DFT results

Sn2SiGe2(110) surface (C2/m, #12), 9.7 Å thick film
functional: PBEsol
remark: doubtful
electronic density of states near the Fermi level (within about 0.2 eV): 0.470 states/eV per atom

SrNi2P2 (I4/mmm)
functional: HSE06
electronic density of states near the Fermi level (within about 0.2 eV): 0.449 states/eV per atom

Ti-Fe-Pd compound Ti3Fe2Pd, (110) film, with a thickness of about 8 Å, orientation given in the ordered crystal's own axes
functional: MGGAC
electronic density of states near the Fermi level (within about 0.2 eV): 0.744 states/eV per atom

Nb-W-Mo compound NbWMo4 (Cmm2, #35), (100) face, 9.5 Å thick film
functional: r²SCAN+SOC
electronic density of states near the Fermi level (within about 0.2 eV): 0.789 states/eV per atom

Ti4SbN2S (P-6m2, #187)
functional: BLYP
electronic density of states near the Fermi level (within about 0.2 eV): 0.500 states/eV per atom

RhPdNiAl (F-43m), (110) surface, 8.4 Å film
functional: LDA
electronic density of states near the Fermi level (within about 0.2 eV): 1.216 states/eV per atom
spin polarization around the Fermi energy: -46.20 %
maximum spin magnetic moment on a single atom: 0.539 μB

Ag-Zn-Al compound Ag4Zn5Al (P4/mmm, #123), (110) face, 7.9 Å thick film
functional: BEEF-vdW
electronic density of states near the Fermi level (within about 0.2 eV): 0.336 states/eV per atom

La-Cu-Ga compound La2Cu3Ga6 (P-62m, #189), (10-10) face, 6.6 Å thick film
functional: PBEsol
electronic density of states near the Fermi level (within about 0.2 eV): 0.739 states/eV per atom

Ta-Mo compound Ta2Mo (P4/nmm, #129)
functional: r²SCAN-L
electronic density of states near the Fermi level (within about 0.2 eV): 0.908 states/eV per atom

Hf-Ta-Fe compound Hf5TaFe4 (P4/mmm, #123), (101) face, 9.2 Å thick film
functional: PBEsol
electronic density of states near the Fermi level (within about 0.2 eV): 0.808 states/eV per atom

Sc-Ag-In-Ga compound Sc4AgIn2Ga (R-3m, #166), (10-10) face, 4.2 Å thick film
functional: PBEsol
electronic density of states near the Fermi level (within about 0.2 eV): 1.115 states/eV per atom

Rh-Au-Cu compound RhAu3Cu4 (C2/m, #12), (100) face, 10.0 Å thick film
functional: N12
electronic density of states near the Fermi level (within about 0.2 eV): 0.358 states/eV per atom

palladium aluminum silicide (PdAl4Si) (R-3m, #166), (11-20) face, 4.2 Å thick film
functional: mTASK
remark: doubtful
electronic density of states near the Fermi level (within about 0.2 eV): 0.354 states/eV per atom

Cr3CoTe8 (C2/m), sheet, 1 layer
functional: HSE06
electronic density of states near the Fermi level (within about 0.2 eV): 0.381 states/eV per atom
spin polarization around the Fermi energy: 18.19 %
maximum spin magnetic moment on a single atom: 3.221 μB

titanium indium nitride (Ti3InN) (C2/m, #12), (100) face, 8.9 Å thick film
functional: WC
electronic density of states near the Fermi level (within about 0.2 eV): 0.964 states/eV per atom

Au-Cu compound Au5Cu (Amm2, #38), (010) face, 4.3 Å thick film
functional: HSE06
remark: doubtful
electronic density of states near the Fermi level (within about 0.2 eV): 0.209 states/eV per atom

Nb-Mo compound Nb5Mo4 (I4/mmm, #139), (100) face, 14.4 Å thick film
functional: PBEsol
electronic density of states near the Fermi level (within about 0.2 eV): 0.885 states/eV per atom

Ba-Pd-In-Sn compound BaPdInSn2, (100) film, with a thickness of about 10 Å, orientation given in the ordered crystal's own axes
functional: optPBE-vdW
electronic density of states near the Fermi level (within about 0.2 eV): 0.611 states/eV per atom

VRu2Zn (Fm-3m), (110) surface, 8.4 Å film
functional: r²SCAN+SOC
electronic density of states near the Fermi level (within about 0.2 eV): 0.700 states/eV per atom

hcp Ba(10-10) surface, 15.0 Å thick film
functional: r2SCAN
electronic density of states near the Fermi level (within about 0.2 eV): 1.793 states/eV per atom

Zr2TiGe2 (P4/mbm)
functional: r2SCAN
electronic density of states near the Fermi level (within about 0.2 eV): 0.896 states/eV per atom

iron cobalt silicide (Fe8Co2Si) (C2/m, #12), (001) face, 11.9 Å thick film
functional: r2SCAN
electronic density of states near the Fermi level (within about 0.2 eV): 0.608 states/eV per atom
spin polarization around the Fermi energy: -41.47 %
maximum spin magnetic moment on a single atom: 3.139 μB

Pt-Ag compound Pt2Ag5, (100) film, ~9 Å thick ({310} of the parent cubic lattice), outermost Ag replaced by Li
functional: r2SCAN
remark: doubtful
electronic density of states near the Fermi level (within about 0.2 eV): 0.288 states/eV per atom

Ti-Mo compound Ti2Mo5 (R-3m, #166), (0001) face, 6.4 Å thick film
functional: HSE06
electronic density of states near the Fermi level (within about 0.2 eV): 1.277 states/eV per atom